- Li2HgBr4 [P-42m], Sb substituting for Hg, 1 in 4: mBEEF calculated max. energy gap near E_F 2.387 eV, calculated energy of the lowest unoccupied state relative to the highest occupied state 0.000 eV
- ZrNi2In5 [I4/mmm]: SevenNet-l3i5 (machine-learned potential) mean atomic volume 19.2 Å³/atom